With GGA-PBEsol, we obtain for randomly placed Pd atoms on Al sites in Al [Fm-3m] (2.9 per 100 lattice sites) a shortest distance from Pd to the nearest Pd of 3.00 Å, a shortest distance from Pd to the nearest Al of 2.69 Å and a shortest distance from Al to the nearest Al of 2.71 Å.